{"compound": "VFe2Zn3", "space_group": "P4/mmm", "method": "DFT (r2SCAN)", "length of lattice vector a [Å]": 2.550, "cell length c [Å]": 11.82, "crystallographic density D_x [g/cm³]": 7.754, "average nearest-neighbor distance ⟨d_NN⟩ [Å]": 2.550, "average distance between Fe and its 12 nearest neighbours [Å]": 2.614}